Simulation summary

With r2SCAN with HSE06 band edges, we obtain for a Ni-for-In substitution in orthorhombic silver indium sulfide (remark: further charges may be stable) a ZPL (h⁺ capture at q = -1) of 0.95 eV, a relaxation energy for hole capture in charge state -1 of 0.20 eV, an average vibrational quantum for hole capture by a center of charge -1 of 28 meV, a lower bound to the Huang-Rhys S factor for hole capture at a centre in charge state -1 of 7.0, a classical barrier height E$_{b}$ for nonradiative h⁺ capture at q = -1 of 0.72 eV and an emission peak energy for radiative hole capture in charge state -1 of 0.75 eV. Calculations on O vacancy in Ruddlesden-Popper Sr2SnO4 (I4/mmm) (site 4e at 0 0 0.16) with r2SCAN with HSE06 band edges (remark: further charges may be stable) yield a ZPL (h⁺ capture at q = 0) of 2.77 eV, a relaxation energy for hole capture in charge state 0 of 2.02 eV, an average vibrational quantum for hole capture by a center of charge 0 of 28 meV, a lower bound to the Huang-Rhys S factor for hole capture at a centre in charge state 0 of 71.6 and a classical barrier height E$_{b}$ for nonradiative h⁺ capture at q = 0 of 0.07 eV. With r2SCAN with HSE06 band edges, we obtain for a S-on-In antisite in normal spinel magnesium indium sulfide (remark: further charges may be stable) a zero-phonon line for electron capture in charge state +1 of 1.48 eV, a reorganization energy for electron capture by the q = +1 defect of 1.26 eV, a ⟨ħω⟩ (e⁻ capture, initial q = +1) of 17 meV, a HR factor S, lower limit (e⁻ capture, charge state +1) of 75.8 and a classical energy barrier to non-radiative electron capture by the defect in charge state +1 of 0.01 eV. With hybrid DFT (HSE06), we obtain for a Nb-for-Ti substitution in triclinic Hf$_{3}$O$_{8}$Ti (P$\bar{1}$) (remark: further charges may be stable) a ZPL (h⁺ capture at q = 0) of 3.60 eV, a relaxation energy for hole capture in charge state 0 of 0.87 eV, an average vibrational quantum for hole capture by a center of charge 0 of 83 meV, a lower bound to the Huang-Rhys S factor for hole capture at a centre in charge state 0 of 10.5, a classical barrier height E$_{b}$ for nonradiative h⁺ capture at q = 0 of 2.13 eV and an emission peak energy for radiative hole capture in charge state 0 of 2.73 eV. With r2SCAN with HSE06 band edges, we obtain for a Si-for-Ga substitution in monoclinic CuGaSTe (Cc) a ZPL (h⁺ capture at q = 0) of 1.44 eV, a relaxation energy for hole capture in charge state 0 of 0.49 eV, an average vibrational quantum for hole capture by a center of charge 0 of 23 meV, a lower bound to the Huang-Rhys S factor for hole capture at a centre in charge state 0 of 20.8, a classical barrier height E$_{b}$ for nonradiative h⁺ capture at q = 0 of 0.46 eV and an emission peak energy for radiative hole capture in charge state 0 of 0.95 eV. Calculations on an Al vacancy defect in tetragonal Al$_{2}$S$_{3}$ (aluminum sulfide) (I4$_{1}$/amd) (8e Wyckoff site, (x, y, z) = (0, 0.25, 0.2)) with r2SCAN with HSE06 band edges (remark: further charges may be stable) yield a zero-phonon line for electron capture in charge state -2 of 1.52 eV, a reorganization energy for electron capture by the q = -2 defect of 0.86 eV, a ⟨ħω⟩ (e⁻ capture, initial q = -2) of 39 meV, a HR factor S, lower limit (e⁻ capture, charge state -2) of 22.0, a classical energy barrier to non-radiative electron capture by the defect in charge state -2 of 0.13 eV and a luminescence peak if a centre of charge -2 captures an electron radiatively of 0.66 eV. With r2SCAN+rVV10 with HSE06 band edges, we obtain for Co on Sb's site in CaAgSbTe3 (P21/m) (remark: further charges may be stable) a ZPL (h⁺ capture at q = -2) of 0.66 eV, a relaxation energy for hole capture in charge state -2 of 0.25 eV, an average vibrational quantum for hole capture by a center of charge -2 of 12 meV, a lower bound to the Huang-Rhys S factor for hole capture at a centre in charge state -2 of 20.8, a classical barrier height E$_{b}$ for nonradiative h⁺ capture at q = -2 of 0.17 eV and an emission peak energy for radiative hole capture in charge state -2 of 0.41 eV. With r2SCAN with HSE06 band edges, we obtain for Tb on Cu's site in Cu3VSe4 (P-43m) a ZPL (h⁺ capture at q = 0) of 0.89 eV, a relaxation energy for hole capture in charge state 0 of 0.52 eV, an average vibrational quantum for hole capture by a center of charge 0 of 9 meV, a lower bound to the Huang-Rhys S factor for hole capture at a centre in charge state 0 of 58.2 and a classical barrier height E$_{b}$ for nonradiative h⁺ capture at q = 0 of 0.07 eV. With r2SCAN with HSE06 band edges, we obtain for a Mg-for-Lu substitution in trigonal Fr$_{3}$LuO$_{8}$P$_{2}$ (P$\bar{3}$m1) (remark: further charges may be stable) a zero-phonon line for electron capture in charge state 0 of 4.41 eV, a reorganization energy for electron capture by the q = 0 defect of 1.38 eV, a ⟨ħω⟩ (e⁻ capture, initial q = 0) of 70 meV, a classical energy barrier to non-radiative electron capture by the defect in charge state 0 of 1.68 eV, a luminescence peak if a centre of charge 0 captures an electron radiatively of 3.04 eV and a free-to-bound emission linewidth at 300 K (electron capture in charge state 0) of 0.78 eV. With r2SCAN with HSE06 band edges, we obtain for Au on Zn's site in ZnAu2F8 (P21/c) a zero-phonon line for electron capture in charge state +1 of 2.60 eV, a reorganization energy for electron capture by the q = +1 defect of 0.65 eV, a ⟨ħω⟩ (e⁻ capture, initial q = +1) of 47 meV, a HR factor S, lower limit (e⁻ capture, charge state +1) of 14.0, a classical energy barrier to non-radiative electron capture by the defect in charge state +1 of 1.46 eV and a luminescence peak if a centre of charge +1 captures an electron radiatively of 1.95 eV. Calculations on a N-for-O substitution in monoclinic InSbO$_{4}$ (indium antimonate) (P2$_{1}$/c) (4e Wyckoff site, (x, y, z) = (0.36, 0.71, 0.67)) with r2SCAN with HSE06 band edges (remark: further charges may be stable) yield a ZPL (h⁺ capture at q = -1) of 2.32 eV, a relaxation energy for hole capture in charge state -1 of 0.97 eV, an average vibrational quantum for hole capture by a center of charge -1 of 49 meV, a lower bound to the Huang-Rhys S factor for hole capture at a centre in charge state -1 of 19.7, a classical barrier height E$_{b}$ for nonradiative h⁺ capture at q = -1 of 0.47 eV and an emission peak energy for radiative hole capture in charge state -1 of 1.35 eV. With r2SCAN with HSE06 band edges, we obtain for an Al vacancy defect in monoclinic AlGa$_{3}$N$_{4}$ (Cm) a zero-phonon line for electron capture in charge state 0 of 2.05 eV, a reorganization energy for electron capture by the q = 0 defect of 0.35 eV, a ⟨ħω⟩ (e⁻ capture, initial q = 0) of 62 meV, a HR factor S, lower limit (e⁻ capture, charge state 0) of 5.6, a classical energy barrier to non-radiative electron capture by the defect in charge state 0 of 2.09 eV and a luminescence peak if a centre of charge 0 captures an electron radiatively of 1.71 eV.